Computed values

CHN(CH)CHCHN on the Co/Si-terminated (110) surface of CoSi2
functional: RPBE//rev-vdW-DF2
remark: the same calculation in rev-vdW-DF2 missed its lab check
formation energy w.r.t. CH4(g) + NH3(g) + H2(g): 7.47 eV

HfO2 (Pca21), C on O's site next to N on O's site, charge 0, at a 4-fold site of O, C1 symmetry, local vibrational mode: the only one, mainly a stretch of N-C
functional: HSE06 at r2SCAN's lattice
remark: its lab check passed, but had no case like this
harmonic wavenumber ν̃: 1026 cm⁻¹

Ar at the Cu(111)/Ta2N(0001) coincidence interface (trigonal Ta2N, Ta-terminated), on the most open Cu position, 1 solute per 0.72 nm², 13:9 surface-cell ratio, 13.9° in-plane rotation, Ta2N under -1.2% and -1.2% strain
functional: r2SCAN
remark: not checked against measurements; an idealized interface, with no sites tried inside the Ta2N
segregation energy relative to a substitutional site in bulk Cu (negative = favorable segregation): 0.42 eV

indium zinc oxide (amorphous, 1 In per 3 Zn), O atom (bonded to 1 In and 3 Zn; 3.23 Å from the defect) at an O vacancy (charge 0; the missing O was bonded to 2 In and 1 Zn; nearest metals In at 2.0 Å, In at 2.1 Å, Zn at 2.6 Å, Zn at 2.8 Å and Zn at 3.4 Å)
functional: HSE06 on r2SCAN geometries
remark: such values missed their lab check; a learned potential made the glass; it may ionize in a larger cell
C_Q(¹⁷O): 1.98 MHz

supported Bi_4 cluster on bare ZrN(100), lowest-energy structure found, unreacted with the surface
functional: r2SCAN+rVV10
remark: this method missed its lab check; the program warned about an electronic state
detachment energy of one atom to an isolated adatom: 0.21 eV

Mo(110) with no preadsorbed species, band of the antisymmetric Mo-O stretch of O bonded to C and three Mo (one mode per cell) at the reacting site before the step OMe* → H2C=O* + H* (earlier: OMe is adsorbed alone), 1.1 nm² supercell
functional: PBEsol
d_avg of the bonds involved in the stretching mode: 2.204 angstrom

six-coordinate site of α-AlF3(01-12), reaction AlBr2* + F* + HBr(g) → AlBr3* + HF(g) at a top Al atom (originally bonded to 6 F), surface unit cell of 1.92 nm²
functional: rev-vdW-DF2//r2SCAN+rVV10
remark: not checked against measurements; a state may be metastable
ligand-uptake reaction energy: 1.68 eV

polar o-phase (Pca21) ZrO2 containing uncompensated O vacancies at a site concentration of 3.12%, in-plane lattice fixed to that of the (001)-oriented polar phase under 0% biaxial strain, own lowest-energy orientation, Zr32O62 supercell
functional: r2SCAN+rVV10
remark: not checked against measurements
energy difference from the polar Pca2_1 film, E − E_film(Pca2_1): 0.0 meV per formula unit